Crystal & Symmetry & Method & Result \\
\hline
SrCoSn2Ge & I4mm & PET-OMat-S (machine-learned potential) & E$_{form}$ -0.38 eV per atom \\
PbBeZn$_{2}$S$_{4}$ & P3m1 & GLLB-SC & average electron effective mass 1.21 mₑ \\